{"compound": "NaNO3(10-14)/Al2Ge2O7(100) junction", "method": "r2SCAN+rVV10 with HSE06 band edges", "band offset VBM(NaNO3) − VBM(Al2Ge2O7) [eV]": 1.30, "band offset CBM(NaNO3) − CBM(Al2Ge2O7) [eV]": 0.770}